First-principles data

| compound | system | functional | remark | result |
|---|---|---|---|---|
| isolated neutral Cs–Pt atom pair | spin treatment: unrestricted, state: lowest found | scalar-relativistic LDA | unlike r2SCAN's | 2M_S at R = 0.4 Å 1 |
| gas-phase ion-pair formation e⁻ + HfH(NMe2)3 → HfH(NMe2)2⁺ + NMe2⁻ + e⁻ | - | PBE0-D3(BJ)//ωB97X-D3(BJ) | not checked against measurements | thermodynamic threshold energy at 0 K 9.44 eV |
| the gas-phase reaction Ir(acac)(cod) + H2 → IrH(cod) + Hacac | acac: acetylacetonato, cod: 1,5-cyclooctadiene | ωB97M-V//PBE0-D3(BJ) | not checked against measurements | reaction enthalpy at 298 K 192.4 kJ/mol; reaction Gibbs energy, Δ$_r$G, at T = 298 K and p = 1 bar 164 kJ/mol; reaction Gibbs energy, Δ$_r$G, at T = 500 K and p = 1 bar 144 kJ/mol; reaction Gibbs energy, Δ$_r$G, at T = 700 K and p = 1 bar 126 kJ/mol |
| β-Ga$_2$O$_3$ | v$_{O}$-mediated F$_{O}$ diffusion, path: the lowest for long-range travel along one line, charge +3 | DFT-PBEsol | the pair may not be bound; a rival form or path lies close; not checked against measurements | lowest eigenvalue of the saddle-point elastic dipole tensor relative to the orientation-averaged ground state (positive for lattice expansion) -10.5 eV; middle principal value of the elastic dipole difference between the transition state and the orientational average of the ground state, positive for expansion 0.7 eV; highest principal value of the activation elastic dipole tensor (saddle point minus orientation-averaged ground state, positive for expansion) 3.4 eV |